First-principles data

[r2SCAN] tetragonal CrFe2 (I4/mmm): plasma frequency = 4.01 eV, rms Fermi velocity = 3.02 ×10⁵ m/s, resistivity times mean free path = 10.4 ×10⁻¹⁶ Ω m², lowest plasma frequency = 3.59 eV, highest plasma frequency = 4.21 eV, resistivity times mean free path along best axis = 9.15 ×10⁻¹⁶ Ω m²
[r2SCAN] CrMn5Co6 (Immm): plasma frequency = 3.13 eV, rms Fermi velocity = 3.01 ×10⁵ m/s, resistivity times mean free path = 17.0 ×10⁻¹⁶ Ω m², lowest plasma frequency = 2.99 eV, highest plasma frequency = 3.30 eV, resistivity times mean free path along best axis = 14.9 ×10⁻¹⁶ Ω m²
[r2SCAN] cubic Y4Sn3 (I-43d): plasma frequency = 0.63 eV, rms Fermi velocity = 2.35 ×10⁵ m/s, resistivity times mean free path = 397 ×10⁻¹⁶ Ω m²
[r2SCAN] CaAuIn (Pnma): plasma frequency = 3.81 eV, rms Fermi velocity = 5.99 ×10⁵ m/s, resistivity times mean free path = 21.7 ×10⁻¹⁶ Ω m², lowest plasma frequency = 3.17 eV, highest plasma frequency = 4.22 eV, resistivity times mean free path along best axis = 17.6 ×10⁻¹⁶ Ω m²
[r2SCAN] rhombohedral LaAu9Sn2 (R-3m): plasma frequency = 3.68 eV, rms Fermi velocity = 4.93 ×10⁵ m/s, resistivity times mean free path = 19.5 ×10⁻¹⁶ Ω m², lowest plasma frequency = 3.48 eV, highest plasma frequency = 4.05 eV, resistivity times mean free path along best axis = 17.1 ×10⁻¹⁶ Ω m²
[r2SCAN] monoclinic Sc3Ag2Sn4 (C2/m): plasma frequency = 3.29 eV, rms Fermi velocity = 4.71 ×10⁵ m/s, resistivity times mean free path = 23.5 ×10⁻¹⁶ Ω m², lowest plasma frequency = 1.92 eV, highest plasma frequency = 4.07 eV, resistivity times mean free path along best axis = 16.2 ×10⁻¹⁶ Ω m²
[r2SCAN] tetragonal TiCuGeAs (P4/nmm): plasma frequency = 2.92 eV, rms Fermi velocity = 4.92 ×10⁵ m/s, resistivity times mean free path = 29.6 ×10⁻¹⁶ Ω m², lowest plasma frequency = 1.81 eV, highest plasma frequency = 3.34 eV, resistivity times mean free path along best axis = 23.9 ×10⁻¹⁶ Ω m²
[r2SCAN] tetragonal CaNiZnSi2 (I-4m2): plasma frequency = 4.91 eV, rms Fermi velocity = 6.64 ×10⁵ m/s, resistivity times mean free path = 14.0 ×10⁻¹⁶ Ω m², lowest plasma frequency = 4.80 eV, highest plasma frequency = 5.11 eV, resistivity times mean free path along best axis = 12.7 ×10⁻¹⁶ Ω m²
[r2SCAN] YRu2Ga2B (P4/mmm): plasma frequency = 3.32 eV, rms Fermi velocity = 4.91 ×10⁵ m/s, resistivity times mean free path = 23.0 ×10⁻¹⁶ Ω m², lowest plasma frequency = 3.29 eV, highest plasma frequency = 3.36 eV, resistivity times mean free path along best axis = 21.6 ×10⁻¹⁶ Ω m²
[r2SCAN] tetragonal LaAu4Sn6 (I-42m): plasma frequency = 2.78 eV, rms Fermi velocity = 3.80 ×10⁵ m/s, resistivity times mean free path = 27.7 ×10⁻¹⁶ Ω m², lowest plasma frequency = 2.70 eV, highest plasma frequency = 2.82 eV, resistivity times mean free path along best axis = 26.0 ×10⁻¹⁶ Ω m²
[r2SCAN] Ti2PtGa (P4/mmm): plasma frequency = 3.38 eV, rms Fermi velocity = 3.05 ×10⁵ m/s, resistivity times mean free path = 14.2 ×10⁻¹⁶ Ω m², lowest plasma frequency = 2.64 eV, highest plasma frequency = 3.70 eV, resistivity times mean free path along best axis = 11.9 ×10⁻¹⁶ Ω m²
[r2SCAN] LaRh3Si2 (Imma): plasma frequency = 2.64 eV, rms Fermi velocity = 5.42 ×10⁵ m/s, resistivity times mean free path = 39.9 ×10⁻¹⁶ Ω m², lowest plasma frequency = 2.03 eV, highest plasma frequency = 3.34 eV, resistivity times mean free path along best axis = 27.7 ×10⁻¹⁶ Ω m²